CH$_2$C(CH$_2$)NH$_2$ on the Al-terminated (100) surface of NiAl by rev-vdW-DF2 -> Bader net charge Q$_{ads}$ -0.82 e, adsorption-induced work function change at a coverage of one adsorbate per 1.0 nm² -0.66 eV, wavenumber of the stiffest harmonic adsorbate mode 3504 cm-1